According to HSE, Al at the B position (Al_B) in Hf4In2BN [P-3m1] (1 in 4) has a density of states within about 0.4 eV of the Fermi level of 0.351 states/eV per atom. At the GGA-PBEsol level, Sn at the Al position (Sn_Al) in Ti-Al compound Ti4Al [C2/c] (1 in 6) (remark: doubtful: the average over energy may be far from the value at the Fermi level itself, and can even change the other way) shows a density of states within about 0.4 eV of the Fermi level of 1.272 states/eV per atom. At the r2SCAN+SOC level, Ge at the Si position (Ge_Si) (5-fold site) in strontium gold zinc silicide Sr2Au4ZnSi3 [C222] (1 in 9) shows a density of states within about 0.4 eV of the Fermi level of 0.368 states/eV per atom. According to r2SCAN+SOC, the Zr-Co compound Zr2Co [I4/mcm] has a density of states within about 0.4 eV of the Fermi level of 1.030 states/eV per atom. According to GGA-PBEsol, Ga at the Zn position (Ga_Zn) (site 3 of 3) in Mg-Cu-Zn compound MgCu4Zn3 [P4/mmm] (1 in 12) has a density of states within about 0.4 eV of the Fermi level of 0.253 states/eV per atom. At the HSE03+SOC level, Nb2AlC MAX phase [P63/mmc] shows a density of states within about 0.4 eV of the Fermi level of 0.309 states/eV per atom. According to GGA-PBEsol, ZrW6B7 [P-1] (close pair) has a density of states within about 0.4 eV of the Fermi level of 0.360 states/eV per atom. According to r2SCAN+SOC, Cd at the Ag position (Cd_Ag) in Au-Ag-Sn compound Au2AgSn [P4/mmm] (1 in 8) has a density of states within about 0.4 eV of the Fermi level of 0.292 states/eV per atom. According to HSE, N at the O position (N_O) in cubic BaNbO3 (1 in 24) has a density of states within about 0.4 eV of the Fermi level of 0.223 states/eV per atom. At the vdW-DF2 level, the hafnium germanide Hf2Ge [I4/mcm] shows a density of states within about 0.4 eV of the Fermi level of 0.448 states/eV per atom. According to GGA-PBEsol, Sb at the Ge position (Sb_Ge) (next to 1 Ge and 3 Si) in Ge3Si7C2 [P3m1] (1 in 12) has a density of states within about 0.4 eV of the Fermi level of 0.156 states/eV per atom. According to optB88-vdW, Hf at the Nb position (Hf_Nb) in niobium vanadium antimonide NbVSb4 [Cm] (1 in 6) has a density of states within about 0.4 eV of the Fermi level of 0.400 states/eV per atom. At the HSE level, As at the S position (As_S) in manganese nickel sulfide MnNi3S4 [P-43m] (1 in 16) shows a density of states within about 0.4 eV of the Fermi level of 0.326 states/eV per atom. According to HSE, the strontium iron tin oxide Sr3Fe2SnO9 [P-3m1] has a density of states within about 0.4 eV of the Fermi level of 0.053 states/eV per atom, a spin polarisation near the Fermi level of 93.38 % and a largest spin moment on one atom of 3.650 μB. According to SOGGA11, C at the O position (C_O) in scandium zinc oxide Sc3ZnO [P63/m] (1 in 6) has a density of states within about 0.4 eV of the Fermi level of 0.799 states/eV per atom. According to v2-sregTM, Ga at the Cu position (Ga_Cu) in copper chromium telluride CuCr2Te4 [I41/amd] (1 in 4) has a density of states within about 0.4 eV of the Fermi level of 0.251 states/eV per atom, a spin polarisation near the Fermi level of 38.02 %, a net spin moment of the cell of 23.04 μB and a largest spin moment on one atom of 3.045 μB. According to r2SCAN+SOC, a neutral vacancy on the Cu sublattice (V_Cu) in Sc-Ir-Ni-Cu compound Sc4IrNiCu2 [R-3m] (32-atom cell) has a density of states within about 0.4 eV of the Fermi level of 0.644 states/eV per atom. According to GGA-PBEsol, S at the O position (S_O) (next to 2 Ta) in sodium barium tantalum oxide NaBa3Ta2O9 [P-3m1] (1 in 18) has a density of states within about 0.4 eV of the Fermi level of 0.586 states/eV per atom. According to EV93, Y at the Pa position (Y_Pa) in PaP2 (protactinium diphosphide) [P4/nmm] (1 in 8) (remark: doubtful) has a density of states within about 0.4 eV of the Fermi level of 0.684 states/eV per atom. According to optB88-vdW, Pt at the Ge position (Pt_Ge) in Cu2GeS3 (copper germanium sulphide) [Imm2] (1 in 5) has a density of states within about 0.4 eV of the Fermi level of 0.272 states/eV per atom. According to GGA-PBEsol, the Au-In-Sn compound Au8InSn2 [C2/m] has a density of states within about 0.4 eV of the Fermi level of 0.340 states/eV per atom. At the HSEsol level, the scandium cobalt tin germanide ScCo4Sn2Ge4 [I-42m] shows a density of states within about 0.4 eV of the Fermi level of 0.338 states/eV per atom. According to r²SCAN, Nb3TiC2Ge2 [P3m1] has a density of states within about 0.4 eV of the Fermi level of 0.448 states/eV per atom. According to HSE12s, Al at the Si position (Al_Si) in iron iridium cobalt silicide Fe4IrCoSi2 [P-4m2] (1 in 8) has a density of states within about 0.4 eV of the Fermi level of 0.203 states/eV per atom, a spin polarisation near the Fermi level of 20.23 %, a net spin moment of the cell of 53.27 μB and a largest spin moment on one atom of 3.384 μB. According to r²SCAN, Sn substituting for Sb (site 2 of 3) in Ba2PdCu3Sb4 [C222] (1 in 12) has a density of states within about 0.4 eV of the Fermi level of 0.379 states/eV per atom. According to optPBE-vdW, Pb at the In position (Pb_In) (11-fold site) in Sc-Ni-In compound Sc3Ni2In4 [P-6] (1 in 12) has a density of states within about 0.4 eV of the Fermi level of 0.445 states/eV per atom. At the r2SCAN+SOC level, a neutral vacancy on the Ru sublattice (V_Ru) in barium ruthenium iridium germanide BaRuIrGe2 [I-4m2] (25-atom cell) shows a density of states within about 0.4 eV of the Fermi level of 0.420 states/eV per atom. According to LAK, the Hf-Ta compound HfTa [Pm-3m] has a density of states within about 0.4 eV of the Fermi level of 1.687 states/eV per atom and an energy of mixing from Ta and Hf in the Im-3m structure of 133.3 meV/atom. At the HSE level, As at the P position (As_P) (site 2 of 3) in yttrium ruthenium nickel phosphide Y2RuNi3P4 [P-4m2] (1 in 16) shows a density of states within about 0.4 eV of the Fermi level of 0.295 states/eV per atom. According to LDA, the Fe-Pt-Cu compound Fe3Pt4Cu [P4/mmm] has a density of states within about 0.4 eV of the Fermi level of 0.802 states/eV per atom, a spin polarisation near the Fermi level of -20.31 % and a largest spin moment on one atom of 2.837 μB. At the HSE level, a neutral vacancy on the Si sublattice (V_Si) (site 2 of 4) in tin silicide Sn3Si4 [C2/m] (42-atom cell) shows a density of states within about 0.4 eV of the Fermi level of 0.107 states/eV per atom. According to HISS, a neutral vacancy on the vanadium sublattice (v_V) (10-fold site) in zirconium titanium vanadium silicide ZrTiV2Si8 [P1] (36-atom cell) has a density of states within about 0.4 eV of the Fermi level of 0.253 states/eV per atom.